Simulation summary

We ran HSE06 on the O_{N}–Mn_{Ga} complex in alpha-GaN (charge 0, spin 5/2, about Cs symmetry, nucleus: Ga with 4 N at 1.91 to 1.97 Å, 3.19 Å from the atom with the most spin, mean of 2 alike) (remark: the isotropic part lacks core polarization) and found that its isotropic ⁶⁹Ga hyperfine coupling a is 9.31 MHz and its axial ⁶⁹Ga hyperfine coupling b (A∥ = a + 2b) is 0.68 MHz.